* RuTiO3 (110) surface [P21/m], 10.8 Å thick: rev-vdW-DF2 ionisation energy 5.1 eV
* AgBO2 (100) surface [C2/c], 8.7 Å thick: HSE03 ionisation energy 7.0 eV
* CdZn3Se2Te2 [P3m1], (11-20) surface, 6.3 Å film: DFT-LDA ionisation energy 5.7 eV
* Al3InP2As2 (11-20) surface [R3m], 8.0 Å thick: r²SCAN ionisation energy 5.7 eV
* AgBaI3 (001) surface [C2/m], 20.3 Å thick: optB88-vdW ionisation energy 5.5 eV
* Hf3S2Se2Te2 [C2], 2D form, thickness of 2 layers: r2SCAN+D3(BJ) ionisation energy 5.6 eV
* Zn2Mg2Se3Te (010) surface [Cm], 10.4 Å thick: DFT-LDA ionisation energy 6.0 eV
* Al2PAs (100) surface [Pmn21], 7.9 Å thick: GGA-PBEsol ionisation energy 5.7 eV
* Zn2SnCdTe4 (100) surface [I-4], 13.0 Å thick: HSE (remark: doubtful: the cells may differ in a second way, such as a distortion that only some of them made, so their differences needn't come from the stated change) ionisation energy 5.3 eV
* Mo2Se3Te, neutral Te-site vacancy in a sheet, 36-atom supercell: r2SCAN+D3(BJ)-ATM (remark: doubtful) ionisation energy 5.6 eV
* Ga2AsSb (100) surface [Pmn21], 8.3 Å thick: HISS ionisation energy 5.4 eV
* In2GeS (110) surface [I-42d], 4.2 Å thick: GGA-PBEsol ionisation energy 5.1 eV
* BiVO3 (100) surface [Pnma], 8.4 Å thick: r2SCAN+rVV10 ionisation energy 4.1 eV
* CuI, 2D form: optPBE-vdW ionisation energy 5.0 eV
* RhTeBr [P3m1], sheet, 1 layer: LDA+SOC (remark: doubtful) ionisation energy 5.4 eV
* TlKCl2 (11-20) surface [R3m], 4.3 Å thick: r²SCAN ionisation energy 5.8 eV
* ZnSnSbBi, (11-20)-cut slab, about 9 Å thick, orientation given in the ordered crystal's axes, with arsenic in place of the outermost bismuth: GGA-PBEsol ionisation energy 4.6 eV
* SrN6 [Fddd], (010) surface, 14.4 Å film: GGA-PBEsol ionisation energy 5.6 eV
* Sn2Si5C (010) surface [Cm], 3.9 Å thick: DFT-LDA ionisation energy 4.8 eV
* BiAsS3 (001) surface [Pnma], 13.0 Å thick: GGA-PBEsol ionisation energy 5.4 eV
* SnCdRb2Te4 (100) surface [I-42m], 13.1 Å thick: r²SCAN ionisation energy 5.5 eV
* MnSe2O5 (001) surface [C2/c], 10.2 Å thick: HISS ionisation energy 7.0 eV
* Cu2SiS3 (100) surface [Cmc21], 16.2 Å thick: HSE ionisation energy 5.9 eV
* Ga2In3As2Sb3 (100) surface [I-4m2], 4.4 Å thick: r2SCAN+rVV10 ionisation energy 4.8 eV
* Ca2SrTe3 (001) surface [Immm], 6.8 Å thick: r2SCAN+D3(BJ) ionisation energy 4.2 eV
* PbAl2ZrO6 [P-3m1], (11-20) surface, 6.9 Å film: GGA-PBEsol ionisation energy 4.6 eV
* RbBaBr3 [Pmmn], (100) surface, 7.3 Å film: HSE12s ionisation energy 6.3 eV
* ScOI, 2D form: rev-vdW-DF2 ionisation energy 5.9 eV
* ZnCd4S4Te (100) surface [Imm2], 8.3 Å thick: GGA-PBEsol ionisation energy 5.1 eV
* BaCs2I4 (010) surface [C2/m], 10.2 Å thick: r²SCAN ionisation energy 5.9 eV
* TlCs2Cl5 (100) surface [I4mm], 11.6 Å thick: HSE ionisation energy 8.0 eV
* zircon-type ScAsO4 (110) surface [I41/amd], 9.5 Å thick: SCAN ionisation energy 8.2 eV